| Formula | Symmetry | Functional | Transverse acoustic velocity v<sub>T</sub> in polycrystalline form [km s⁻¹] | θ<sub>D</sub> from the mean sound velocity [K] |
|---|---|---|---|---|
| Zr3Ti5N4 | Imm2 | PET-OMat-S (machine-learned potential) | 3.541 | 492.0 |
| Cd2AlIn3O8 | R-3m | hybrid DFT (HSE06) | 2.955 | 420.2 |